Simulation summary

| Crystal | System | Functional | Remark | ΔH(298 K) relative to separated reactants [kJ mol⁻¹] |
|---|---|---|---|---|
| the product complex of the gas-phase abstraction NbCl5 + CH3 → NbCl4 + CH3Cl | doublet | PW6B95-D3(BJ)//ωB97X-D3(BJ) | not checked against measurements | -103.0 |
| intermediate of the gas-phase ligand exchange Ti(N(CH3)2)4 + BH3 → TiH(N(CH3)2)3 + BH2N(CH3)2 | singlet, with both the old and the new bonds | PBE0-D3(BJ)//ωB97X-D3(BJ) | not checked against measurements | -191.1 |
| MoCl3···CH3Cl product complex formed by gas-phase abstraction from MoCl4 by CH3 | quartet | r2SCAN-D4//ωB97X-D3(BJ) | not checked against measurements | -11.3 |
| the product complex of the gas-phase ligand exchange Cu(acac)2 + AlCl3 → Cu(acac)Cl + Al(acac)Cl2 | doublet; acac: acetylacetonate | r2SCAN-D4//ωB97X-D3(BJ) | not checked against measurements | -172.8 |
| the reactant complex of the gas-phase abstraction Cu(iPr-amd) + CH3 → Cu(CH3CH(CH3)NC(CH3)NC(CH3)CH3) + CH4 | doublet; iPr-amd: N,N'-diisopropylacetamidinate | PBE0-D3(BJ)//ωB97X-D3(BJ) | not checked against measurements | -119.7 |
| reactant complex (RC) of the silylation AlF3(g) + SiH4(g) → Al(SiH3)F2(g) + HF(g) | singlet | PBE0-D3(BJ)//ωB97X-D3(BJ) | not checked against measurements | -33.9 |
| initial complex of MoF5 with Al(CH3)2Cl on the gas-phase ligand-exchange pathway to MoClF4 + Al(CH3)2F | doublet | PW6B95-D3(BJ)//ωB97X-D3(BJ) (ωB97X-V for some structures) | not checked against measurements | -124.2 |
| reactant complex of the gas-phase ligand exchange MoH2Cp2 + Al(CH3)3 → MoH2(CH3)Cp + Al(CH3)2Cp | singlet | PBE0-D3(BJ)//ωB97X-D3(BJ) | not checked against measurements | -74.1 |
| TiBr3···CH3Br product complex formed by gas-phase abstraction from TiBr4 by CH3 | doublet | ωB97M-V//ωB97X-D3(BJ) | not checked against measurements | -79.1 |
| the product complex of the gas-phase reaction HfCpCl3 + SiH(OSiH3)3 → HfHCl3 + Si(OSiH3)3(cyclo[CHCHCHCHCH]) | singlet; second reactant: a molecular model of a hydride; surface modeled: silica | PW6B95-D3(BJ)//ωB97X-D3(BJ) | not checked against measurements | 96.2 |
| an intermediate of the gas-phase ligand exchange Ru(Me-amd)2(CO)2 + AlH3 → RuH(Me-amd)(CO)2 + AlH2(Me-amd) | singlet, with both the old and the new bonds; Me-amd: N,N'-dimethylacetamidinate | PBE0-D3(BJ)//ωB97X-D3(BJ) | not checked against measurements | -219.2 |
| product complex of the gas-phase ligand exchange SiH3N(CH3)2 + Zn(C2H5)2 → SiH2(CH2CH3)(N(CH3)2) + ZnH(C2H5) | singlet | ωB97M-V//ωB97X-D3(BJ) | not checked against measurements | -73.9 |